Q: What does r²SCAN+rVV10 shifted to the HSE06 gap give for LiSrBi (space group Pnma)?
A: The index of refraction for a-polarized light (589 nm) is 3.89, the refractive index along the b axis at 589 nm is 4.15 and the refractive index along the c axis at 589 nm is 4.18.

Task: estimate the r²SCAN result for Pd5Ga2Ge (space group Pbam).
Answer: imaginary part of the interband dielectric function at 0.5 eV 95, imaginary part of the interband dielectric function at 0.75 eV 62, imaginary part of the interband dielectric function at 1 eV 38, imaginary part of the interband dielectric function at 1.25 eV 20, imaginary part of the interband dielectric function at 1.5 eV 14 and imaginary part of the interband dielectric function at 2 eV 17

Q: What does r²SCAN+U give for GaTiF5 (space group C2/c)?
A: The volume is 15.5 Å³ per atom.

Task: estimate the HSE06 result for F₆LiNaZn₂ (space group C2/c).
Answer: calculated minimum direct band gap 6.91 eV and calculated fundamental gap including spin–orbit effects 6.68 eV

Q: What does r²SCAN+U+rVV10 give for Br₆Cs₂Cu₂K (space group C2/m)?
A: The volume is 35.7 Å³ per atom.

Q: What does r²SCAN give for Sc2Rh5InB2 (space group P4/mbm)?
A: The plasma frequency ωp is 2.60 eV, the rms electron group velocity at EF is 3.83 ×10⁵ m/s, the ρ·λ is 29.6 ×10⁻¹⁶ Ω m², the minimum plasma frequency is 2.05 eV, the largest principal value of ωp is 3.45 eV and the resistivity × MFP along the best axis is 17.7 ×10⁻¹⁶ Ω m².

Task: estimate the HSE06 result for Cs2CdCrCl6 (space group I4/mmm).
Answer: magnitude of the largest Cr magnetic moment within atomic spheres 3.46 μB

Task: estimate the r²SCAN+rVV10 result for Ca₂InRh (space group Cm).
Answer: ρλ along the worst axis 32.1 ×10⁻¹⁶ Ω m²